When Lu2MoO6 in I-42m is calculated with r2SCAN (remark: doubtful), the hole mass (harmonic mean over directions) is 2.097 m_e.
We ran HSEsol on monoclinic Co2Hf3Ge4(010) in C2/m, #12 (t_film = 7.9 Å) (remark: doubtful) and found that its work function is 4.43 eV.